Simulation summary

With harmonic transition-state theory on r2SCAN+rVV10//rev-vdW-DF2, we obtain for the decomposition of *HCOOH to *HCO and *OH on CO-modified Ru(10-15) (CO coverage 8.9 nm⁻²) (simulation cell of 1.35 nm² in the surface plane) (remark: the same calculation in rev-vdW-DF2 missed its lab check on clean surfaces' barriers; the barrier may be too high, as the path starts above the reactants' lowest state; the layer rearranges into a higher form than its reference, and a lower one may exist; the search may have missed a lower arrangement of the layer; any barrier to entering the layer is left out) a log10 of the reaction probability per collision from the gas (300 °C, if the layer doesn't block it) of -3.3.